MGGAC run on Sc5Pt4Sn (P4/mmm) finished: calculated band gap = 0.0 eV
r²SCAN run on ordered Cs0.5Na0.5MgBi (P4mm) finished: calculated band gap = 0.6 eV
PBEsol+DMFT run on Mn2PtCu (F222) (remark: not the ground state) finished: calculated band gap = 0.0 eV
PBEsol+DMFT run on SrCuCo2F8 (Cmmm), (010) slab, 10.8 Å film finished: calculated band gap = 5.5 eV
HSE06 run on silver nickelate (AgNiO2) (C2/c) (remark: doubtful) finished: calculated band gap = 0.7 eV
HSE06 run on MgZn2-type KAg2, (10-10) slab, 9.9 Å film finished: calculated band gap = 0.0 eV
GGA-PBEsol run on RuIrCo4 (Amm2) finished: calculated band gap = 0.0 eV
GGA-PBEsol run on Zr2PdZn2 (P4/mbm), (100) slab, 10.0 Å film finished: calculated band gap = 0.0 eV
HISS run on RbSnTe2S (P-1) finished: calculated band gap = 1.7 eV
HSE06 run on LaPtRhGe2 (P4/nmm), (100) slab, 6.4 Å film finished: calculated band gap = 0.0 eV
LDA run on pyrite-type iron ditelluride, (001) slab, 12.4 Å film (remark: doubtful: the gap is so narrow that the bands may be crossed or inverted) finished: calculated band gap = 0.0 eV [experimental value: bulk FeTe2 (Pnnm): band gap = 0.92 eV (thermal gap)]
mTASK run on Hf3SSe5 (Cm) finished: calculated band gap = 1.5 eV
HSE06 run on BaMg6Ag4 (P-6m2) finished: calculated band gap = 0.0 eV
HSE06 run on PoGa2Se4 (I4/m), (100) slab, 11.3 Å film finished: calculated band gap = 1.8 eV
HSE06 run on ordered Hg0.2Zn0.8S0.2Te0.8 (Imm2), (100) slab, 4.3 Å film finished: calculated band gap = 3.0 eV
LDA run on ScZr2Ni2 (P4/mbm), (100) slab, 10.9 Å film finished: calculated band gap = 0.0 eV
vdW-DF2 run on Mn8Si (I4/mmm) finished: calculated band gap = 0.0 eV
HSE06 run on Ce2Pd2Pb (P4/mbm), (100) slab, 11.7 Å film finished: calculated band gap = 0.0 eV
r²SCAN run on Hf4CoZn (P4/mmm) finished: calculated band gap = 0.0 eV
HSE06 run on RhPd5 (Cmmm), (010) slab, 5.8 Å film finished: calculated band gap = 0.0 eV
r²SCAN run on Pd3AgTe (P2_1/m) finished: calculated band gap = 0.0 eV
r²SCAN run on ZrCr6Ge6 (P6/mmm), (10-11) surface, 11.5 Å film finished: calculated band gap = 0.0 eV
HSE12 run on Cu3GeO4 (Pmn2_1), (110) slab, 8.3 Å film (remark: doubtful) finished: calculated band gap = 0.7 eV
HSE06 run on Ag2TeO3 (P21/c), (001) surface, 3.6 Å film finished: calculated band gap = 3.1 eV